First-principles data

r2SCAN+SOC predicts that the Sr-Mg-Bi compound SrMg₂Bi₂ in P3̄m1, #164 has an average volume per atom of 32 Å³ per atom. hybrid DFT (HSE06) gives TiNiIn5 in P4/mmm an average volume per atom of 20 Å³ per atom. DFT (r2SCAN) gives Ta2Pt in P4/nmm an average volume per atom of 17 Å³ per atom. DFT (LDA) predicts that lutetium sulfide (Lu₂S) in P6₃mc, #186 has an average volume per atom of 22 Å³ per atom. hybrid DFT (HSE06) predicts that CsRb3Au2HCl in Pm has an average volume per atom of 40 Å³ per atom. PET-OMat-S (machine-learned potential) predicts that indium gallium phosphide (InGa₃P₄) in Pm, #6 (at 6 GPa) has an average volume per atom of 21 Å³ per atom. DFT (r2SCAN) gives the Ti-Au-In-Pb compound Ti₆Au₄InPb in I4/mmm, #139 (remark: doubtful: the cells may be in different spin or electronic states, so their differences needn't come from the stated change) an average volume per atom of 18 Å³ per atom. SevenNet-0 (machine-learned potential) predicts that titanium silver boride (Ti₂AgB₂) in Cmmm, #65 has an average volume per atom of 12 Å³ per atom. SevenNet-l3i5 (machine-learned potential) gives the Al-Hf-Pt-Pd compound AlHfPtPd in F4̄3m, #216 an average volume per atom of 17 Å³ per atom. DFT (r2SCAN) gives HfTa2NbC4 in Pmm2 an average volume per atom of 11 Å³ per atom. r2SCAN+SOC gives AlRhF6 in R-3 an average volume per atom of 11 Å³ per atom. DFT-PBEsol gives the Ag-Sn compound Ag₅Sn in P6̄2m, #189 (-2% biaxial strain in the (0001) plane) an average volume per atom of 17 Å³ per atom. DFT-PBEsol gives sodium lithium sulfide (NaLi₃S₂) in P4̄m2, #115 an average volume per atom of 17 Å³ per atom. hybrid DFT (HSE06) predicts that Sc2AgGa3 in P3m1 has an average volume per atom of 19 Å³ per atom. DFT-PBEsol predicts that the Hf-Zr-Pd compound HfZr₃Pd₈ in Immm, #71 has an average volume per atom of 17 Å³ per atom. hybrid DFT (HSE06) gives the Fe-Ni-Al compound FeNi₃Al₄ in P4/mmm, #123 (-2.4% biaxial strain in the (100) plane) an average volume per atom of 11 Å³ per atom.